Calculated properties

With r2SCAN, we obtain for an O atom (bonded to 1 In, 1 Ga and 1 Zn; 3.65 Å from the defect) at interstitial H (charge -1; as H on metal; nearest metals Zn at 1.8 Å, In at 1.9 Å, Ga at 2.6 Å, Zn at 2.7 Å and Ga at 3.4 Å) in amorphous InGaZnO4 of low density (5.53 g/cm³) (remark: such values missed their lab check; a learned potential made the glass; usually not the lowest form at this charge) a C_Q(¹⁷O) of 4.36 MHz and an asymmetry parameter η of the electric field gradient tensor of 0.54. With ωB97M-V/SMD//B3LYP-D4, we obtain for the aqueous cleavage of the Si-N bond of Si(NH2)3-N(SiH3)2 (a cluster model of silicon nitride) by HF with HCl (3 further explicit waters, etchant at 1 mol/L, its parts already together, associative path) (remark: this method missed its lab check; in ωB97M-V/SMD it lies below a neighboring minimum, so is no barrier from that side) a relative Gibbs energy of the third transition state (hydrogen transfer, 25 °C, separated reactants = 0) of -78.2 kJ mol⁻¹. With RPBE//r²SCAN+rVV10, we obtain for the etch step (*O)SiF3 + COF2(g) → *OCOF + SiF4(g) (COF2 breaking the last Si-O back bond; once the site has reacted with 1 HF) on α-quartz SiO2(0001) surface with 9.7 F atoms/nm² (periodic slab with a lateral area of 1.44 nm²) (remark: r2SCAN+rVV10 missed its lab check on barriers) an activation energy from the adsorbed state of 3.65 eV, a transition-state energy minus the sum of the isolated reactant energies of 3.76 eV, a reverse activation energy relative to the adsorbed products of 3.97 eV and an effective barrier (largest energy rise from an earlier to a later state along the pathway, including desorption) of 3.76 eV. With r²SCAN+rVV10, we obtain for the band of the symmetric Ge-Si stretch of SiH2 bonded to two Ge (one mode per cell) at the reacting site after the step SiH2(g) → SiH2* (at the two atoms of one dimer (bare Ge and bare Ge)) on (2×1) reconstruction of clean Si(001) (lateral cell size 2.4 nm²) (remark: not checked against measurements; this method's intensities are noisy on Si and Ge, and weak ones by twofold or more; the product may have lower forms) an IR band intensity per simulation cell (electric field along the surface normal) of 0.6 km/mol. With r²SCAN+rVV10, we obtain for isopropoxodimethylaluminium adsorbed on a full inhibitor layer of aniline (bound by aniline → C6H6N* + ½ H2; 1.9 per nm²), less one molecule per cell, on clean Ru(0001) (lateral cell area: 1.57 nm²) a shortest C–Ru distance between the molecule and the surface (C in the molecule, Ru in the surface) of 2.25 Å, a shortest Al–Ru distance between the molecule and the surface (Al in the molecule, Ru in the surface) of 2.55 Å, a z-position of the precursor Al relative to the top heavy atom of the undisturbed layer of -0.1 Å and a net QTAIM (Bader) charge of the adsorbed species of 0.24 e. Calculations on cleavage along the (111) plane of SiC in No. 216 (split across an interplanar gap of 1.89 Å, exposing silicon on one face and carbon on the opposite face) with r2SCAN (remark: on a k-mesh that may miss the band edges) yield a calculated Eg with the two halves rigidly pulled apart by 1.05 Å of 0.38 eV, a calculated Eg with the two halves rigidly pulled apart by 1.4 Å of 0.20 eV, a calculated Eg with the two halves rigidly pulled apart by 1.9 Å of 0.31 eV, a calculated Eg with the two halves rigidly pulled apart by 2.6 Å of 0.50 eV and a calculated Eg with the two halves rigidly pulled apart by 3.6 Å of 0.39 eV. Calculations on dissociative electron attachment to gas-phase SiF2BrI yielding SiF2Br⁻ + I with PBE0-D3(BJ)//ωB97X-D3(BJ) (remark: not checked against measurements) yield a 0 K thermochemical limit for the reaction of 0.56 eV. With RPBE//r²SCAN+rVV10, we obtain for the reaction 1/2 O2(g) → O(surface) on initially unpassivated copper (111) surface with oxygen adsorbed to an areal density of 1.5 atoms/nm² (lateral cell area of 0.66 nm²) (remark: r2SCAN+rVV10 missed its lab check) an average reaction energy from zero to this coverage of -1.15 eV.